DFT results

[LAK on r2SCAN geometries] a-InGaZnO4 (cooling rate 3 K/ps), O atom (neighbours Ga at 1.84 Å (which has 5 O), Zn at 2.01 Å (4 O), In at 2.13 Å (6 O), In at 2.30 Å (5 O); 3.32 Å from the defect) at an O vacancy holding one H (charge -1; as H on metal; the missing O was bonded to 2 In and 1 Ga; nearest metals Ga at 1.7 Å, In at 1.8 Å, In at 2.2 Å, Ga at 3.3 Å and Zn at 3.5 Å) (remark: such values missed their lab check; a learned potential made the glass; it may ionize in a larger cell; metals trap two of the electrons, and in HSE06 such forms are almost never as stable as charge +1): nuclear quadrupole coupling constant C_Q of ¹⁷O = -2.86 MHz, η (EFG) = 0.34
[HSE06-D3(BJ)//r2SCAN+rVV10] H-covered Si(001)-2×1, reaction Ge2H6(g) + H* → GeH3* + GeH4(g) (exchange with a surface group; the molecule's Ge atom gives one of its own H atoms to the leaving group, and takes the surface's) at a surface Ge atom next to Si, 2.36 nm² cell (remark: not checked against measurements): Ea (relative to the adsorbed state) = 1.69 eV, TS energy vs. separated reactants = 1.16 eV, backward barrier from the adsorbed products = 1.85 eV, energetic span of the reaction path, desorption included (largest rise from any state to a later one) = 1.69 eV